Ir(111) (clean surface), surface Ir atom (bonded to 9 Ir, and to Zn of the adsorbate; level with the adsorbate-free surface's top heavy atom; one of 3 alike) beside reacted ZnMe2 (split into CH3Zn (on Ir) and CH3 (on Ir)), surface coverage 0.98 nm⁻² by r2SCAN ΔSCF on r2SCAN+rVV10 geometries (remark: its lab check passed, but had no case like this; other products may be lower) → Ir 4f7/2 BE (vs. EF, one-point calibration to experiment) 60.29 eV, XPS chemical shift of Ir 4f7/2 from the substrate component -0.52 eV, initial-state contribution to the Ir 4f7/2 core-level shift relative to the substrate peak -0.53 eV, Ir 4f7/2 core-level shift from the substrate line (final-state part only) 0.01 eV